Compound, Case, Theory, Remark, avg. bond length (stretching bonds) [Å], Cartesian interatomic force constant along the bond [eV/Å²]
(101) surface of α-cristobalite SiO2 with 4.9 Q³ silanols/nm², "band of the Hf-Cl stretch of Cl bonded to Hf (mixed with the Hf-O stretch of OH bonded to Hf and Sn; one mode per cell) at the reacting site after the step Sn-O-H* + HfCl4 → Sn-O-HfCl3* + HCl (earlier: SnCl4 binds at O-H and loses Cl as HCl, then H2O replaces the grafted group's Cl with OH, releasing HCl (three times)), 1.6 nm² cell", r2SCAN+rVV10, the product may have lower forms, 2.318, 15.6